Crystal & Space group & System & Functional & Remark & Result & experiment \\
\hline
Ga$_{2}$Al$_{2}$GeO$_{8}$ & C2/m, no. 12 & (001) face, 22.9 Å film & r²SCAN+D3(BJ) & - & ionization potential 6.99 eV & - \\
ordered In$_{0.2}$Ga$_{0.8}$ & P4/nbm, no. 125 & (100) face, 8.6 Å film & PBEsol & - & surface energy 0.63 J/m² & - \\
LuScY$_{2}$O$_{6}$ & Cm, no. 8 & - & PBEsol & - & volume 13.9 Å³ per atom & - \\
Na$_{4}$CaCS & P$\bar{6}$m2, no. 187 & neutral C-on-S antisite, 28-atom cell & PBEsol & - & mean outward shift of the defect site's first shell of neighbours -0.095 Å; largest shift of a host atom 0.133 Å & - \\
GaS & R-3m & sheet, 1 layer & r²SCAN+D3(BJ) & - & ionization potential 6.48 eV & GaS (P63/mmc): ionisation energy = 6.5 eV \\
ordered W$_{0.5}$Mo$_{0.5}$O$_{3}$ & P4mm, no. 99 & N on the O site (next to 1 Mo), 1 in 24 & PBE & - & calculated gap between filled and empty levels 0.000 eV & - \\
NiAs-type chromium monotelluride & - & (11$\bar{2}$0) face, 6.1 Å film & LDA & - & density of states within about 0.4 eV of the Fermi level 0.673 states/eV per atom; spin polarisation near the Fermi level 25.62 %; largest spin moment on one atom 3.306 μB & - \\
ScGeSbTe4 & R3m & - & rev-vdW-DF2 & - & calculated band gap 0.24 eV & - \\
HgZn5S5Te & P3m1 & neutral S vacancy (site 5 of 5), 36-atom cell & PBE & - & calculated gap between filled and empty levels 0.000 eV; calculated widest gap near the Fermi level 0.228 eV & - \\
chalcopyrite copper aluminum disulfide & I$\bar{4}$2d, no. 122 & Cl on the S site, 1 in 16 & PBE & - & lattice constant a 5.387 Å; lattice constant c 10.57 Å; mean distance from the doped site to its 4 nearest neighbours 2.951 Å; change in volume per atom 2.072 % & - \\
TiCoGe & P31m, no. 157 & - & LDA & - & net magnetic moment 0.00 μB per atom & - \\
bismuth telluride (Bi$_{2}$Te$_{3}$) & - & nanosheet & HSE06 & - & calculated widest gap near the Fermi level 1.514 eV; calculated gap between filled and empty levels 1.514 eV & - \\
PtSeTe & P3m1 & (11-20) surface, 11.8 Å film & LDA & - & density of states within about 0.2 eV of the Fermi level 0.420 states/eV per atom & - \\
ZrSnSi$_{2}$O$_{8}$ & P1, no. 1 & - & PBEsol & doubtful: it includes the strain energy of another functional's geometry & energy of mixing from SnSiO4 and ZrSiO4 in the P21 structure 37.13 meV/atom & - \\
ordered W$_{0.5}$Mo$_{0.5}$N & P$\bar{3}$m1, no. 164 & (10$\bar{1}$0) face, 4.9 Å film & LDA & - & work function 4.84 eV & - \\
Zr$_{3}$CN$_{2}$ & Immm, no. 71 & (010) face, 9.3 Å film & LDA & - & surface energy 1.86 J/m² & - \\